First-principles data

[BLYP] ruthenium rhodium phosphide (RuRhP) (No. 216): volume per atom = 15.2 Å^3/atom
[OFR2] scandium hafnium carbide (Sc2HfC2) (No. 71): ΔE_f = -0.74 eV per atom
[r2SCAN+SOC] Sc3SbBi2 (No. 164), on the lattice of Y3SbBi2: DOS within ~0.2 eV of E_F = 0.192 states/eV per atom
[r²SCAN] cubic perovskite BaNbO3: electron-phonon coupling strength λ = 0.216, electron MFP at 300 K = 15.45 nm
[GGA-PBEsol] ordered In0.5Al0.5Sb (No. 115), +0.8% biaxial strain in the (001) plane: lowest ω_opt(Γ) (< 0 if imaginary) = 38.49 cm^-1
[r²SCAN] BeHg3S2Se2 (No. 42) (remark: without LO-TO splitting): highest phonon wavenumber at q = 0 (without LO–TO splitting) = 519 cm^-1
[optB86b-vdW] hexagonal tungsten mononitride (No. 187), +1.5% shear strain between [0001] and [1-100]: theoretical energy band gap = 0.00 eV
[r²SCAN] intermetallic Hf2Pd3Ag (No. 99): volume per atom = 17.2 Å^3/atom
[mTASK] calcium pyroantimonate (No. 2): electron effective mass m* = 0.54 m_e
[GGA-PBEsol] intermetallic La5YAu4Ga2 (No. 107) (remark: without LO-TO splitting): highest phonon wavenumber at q = 0 (without LO–TO splitting) = 161 cm^-1
[PET-OMAD-S (machine-learned potential)] rhombohedral BiAlO3 (No. 161): volume per atom = 11.0 Å^3/atom
[PBEsol+DMFT] AgIn2NiBiSb (No. 5): maximum dynamically screened moment of a d shell in the paramagnetic state = 0.060 μB, highest instantaneous on-site magnetic moment of the d electrons = 0.968 μB, effective mass enhancement = 1.142
[LDA (VWN)] ordered Hf0.5Zr1.5Cu (No. 99), on the lattice of HfZr3Au2: theoretical energy band gap = 0.00 eV
[BEEF-vdW] ordered Na0.5Li0.5Cl0.5Br0.5 (No. 25): theoretical energy band gap = 4.50 eV
[WC] intermetallic CaCu (No. 63): DOS within ~0.2 eV of E_F = 0.538 states/eV per atom, Fermi-surface average of v_F = 5.440 10⁵ m/s
[AM05] calcium magnesium nitride (Ca2MgN2) (No. 12): theoretical energy band gap = 0.18 eV